First-principles data

(0 1 0) ZrCu2Tl2S4 surface (C2/m), 7.4 Å slab; LDA; E_vac − E_VBM: 5.3 eV